{"compound": "Sc3N2S", "space_group": "P-3m1", "method": "DFT (r2SCAN)", "ρ_calc [g/cm³]": 4.06, "formation energy with respect to competing phases [meV atom⁻¹]": 29, "cohesive energy (E_coh) [eV atom⁻¹]": 6.23, "D(EF) [per eV per atom]": 0.20}
{"compound": "KCuAu2S2", "space_group": "P21/m", "method": "DFT (PBEsol)", "ρ_calc [g/cm³]": 6.30}
{"compound": "Na2AuIn", "space_group": "F-43m", "method": "DFT (r2SCAN)", "ρ_calc [g/cm³]": 6.94, "formation energy with respect to competing phases [meV atom⁻¹]": 48, "cohesive energy (E_coh) [eV atom⁻¹]": 2.28, "D(EF) [per eV per atom]": 0.38}
{"compound": "Ca2CoTaO6", "space_group": "R-3", "method": "r2SCAN+U", "ρ_calc [g/cm³]": 6.24, "formation energy with respect to competing phases [meV atom⁻¹]": 32}
{"compound": "RhPb7", "space_group": "R-3", "method": "DFT (r2SCAN)", "ρ_calc [g/cm³]": 11.09, "formation energy with respect to competing phases [meV atom⁻¹]": 65, "cohesive energy (E_coh) [eV atom⁻¹]": 3.14, "D(EF) [per eV per atom]": 0.52}
{"compound": "AuAlS2", "space_group": "R-3m", "method": "r2SCAN+rVV10", "ρ_calc [g/cm³]": 6.25, "cohesive energy (E_coh) [eV atom⁻¹]": 4.28}
{"compound": "YAc2CoO6", "space_group": "R-3", "method": "r2SCAN+U", "ρ_calc [g/cm³]": 8.58, "formation energy with respect to competing phases [meV atom⁻¹]": 44}
{"compound": "AgIn2Te3I", "space_group": "Cm", "method": "r2SCAN+rVV10", "ρ_calc [g/cm³]": 5.66, "formation energy with respect to competing phases [meV atom⁻¹]": 50, "cohesive energy (E_coh) [eV atom⁻¹]": 2.85}
{"compound": "BiCuO2", "space_group": "P21/m", "method": "DFT (r2SCAN)", "ρ_calc [g/cm³]": 7.83, "formation energy with respect to competing phases [meV atom⁻¹]": 49, "cohesive energy (E_coh) [eV atom⁻¹]": 3.93}
{"compound": "lead sulfate", "space_group": "I41/a", "method": "DFT (r2SCAN)", "ρ_calc [g/cm³]": 6.34, "cohesive energy (E_coh) [eV atom⁻¹]": 4.41, "lab value": "PbSO4 (Pnma): cohesive energy 2390.4 kJ/mol (298 K); PbSO4 (anglesite, Pnma): density 6.38 g/cm³ (measured specific gravity)"}
{"compound": "SrPbSn", "space_group": "Cmcm", "method": "r2SCAN+rVV10", "ρ_calc [g/cm³]": 7.28, "cohesive energy (E_coh) [eV atom⁻¹]": 3.31, "D(EF) [per eV per atom]": 0.539}
{"compound": "RbNaHfO3", "space_group": "Cmcm", "method": "r2SCAN+rVV10", "ρ_calc [g/cm³]": 5.68, "formation energy with respect to competing phases [meV atom⁻¹]": 36, "cohesive energy (E_coh) [eV atom⁻¹]": 5.65}